Calculated properties

La5NiGa2 [#55] was studied in r²SCAN, where its interband ε2 (0.5 eV) equals 84, its interband ε2 (0.75 eV) equals 60, its interband ε2 (1 eV) equals 40, its interband ε2 (1.25 eV) equals 33, its interband ε2 (1.5 eV) equals 26 and its interband ε2 (2 eV) equals 20.

Within r²SCAN, Ag8GaAl4 [#38] is found to have an interband ε2 (3 eV) of 11 and an interband ε2 (5 eV) of 3.5.

ZrRhPdPt [#47] was studied in r²SCAN, where its interband ε2 (3 eV) equals 32 and its interband ε2 (5 eV) equals 9.1.

Within r²SCAN, Zr3NiIr2Ga2Al [#38] is found to have an interband ε2 (0.5 eV) of 48, an interband ε2 (0.75 eV) of 21, an interband ε2 (1 eV) of 25, an interband ε2 (1.25 eV) of 26, an interband ε2 (1.5 eV) of 34 and an interband ε2 (2 eV) of 24.

NbNiRh [#38] was studied in r²SCAN, where its interband ε2 (0.5 eV) equals 64, its interband ε2 (0.75 eV) equals 56, its interband ε2 (1 eV) equals 42, its interband ε2 (1.25 eV) equals 34, its interband ε2 (1.5 eV) equals 36 and its interband ε2 (2 eV) equals 32.

Within r²SCAN+rVV10, YFe [#166] is found to have an interband ε2 (0.5 eV) of 27, an interband ε2 (0.75 eV) of 27, an interband ε2 (1 eV) of 21, an interband ε2 (1.25 eV) of 23, an interband ε2 (1.5 eV) of 18 and an interband ε2 (2 eV) of 18.

Y2ScRh5Si2 [#127] was studied in r²SCAN, where its interband ε2 (3 eV) equals 10 and its interband ε2 (5 eV) equals 9.2.

Within r²SCAN, La2IrPd3Sn4 [#115] is found to have an interband ε2 (0.5 eV) of 78, an interband ε2 (0.75 eV) of 39, an interband ε2 (1 eV) of 24, an interband ε2 (1.25 eV) of 18, an interband ε2 (1.5 eV) of 19 and an interband ε2 (2 eV) of 13.